DFT results

Task: estimate the DFT (LDA) result for the (0001) surface of ScIr2Ga4 (space group R-3m) (13.8 Å film) (remark: doubtful: it includes the strain energy of another functional's geometry).
Answer: surface formation energy 1.59 J m⁻²

Task: estimate the DFT-PBEsol result for Ga₃Bi (101̄0) (space group P6₃/mmc) (film thickness 5.7 Å) (remark: doubtful).
Answer: surface formation energy 0.41 J m⁻²

Q: What does DFT-PBEsol give for the (100) surface of LaVO4 (space group P4/nbm) (5.7 Å film)?
A: The surface formation energy is 0.44 J m⁻².

Task: estimate the DFT-HSE06 result for Ba₂Pt₆SiAs (112̄0) (space group R3̄m) (film thickness 13.4 Å) (remark: doubtful: it includes the strain energy of another functional's geometry).
Answer: surface formation energy 0.85 J m⁻²

Q: What does MACE-MPA-0 (machine-learned potential) give for ScGaO₃ (001) (space group C2/c) (film thickness 5.3 Å)?
A: The surface formation energy is 1.19 J m⁻².

Q: What does r2SCAN+SOC give for the (110) surface of Cd3HgSe4 (space group Pmn21) (11.3 Å film) (remark: doubtful: it includes the strain energy of another functional's geometry)?
A: The surface formation energy is 0.27 J m⁻².

Q: What does DFT-r2SCAN give for CaPb (110) (space group P4/mmm) (film thickness 15.1 Å)?
A: The surface formation energy is 0.52 J m⁻².

Task: estimate the DFT-r2SCAN result for the (110) surface of RbCl2F (space group P4/mmm) (14.0 Å film).
Answer: surface formation energy 0.11 J m⁻²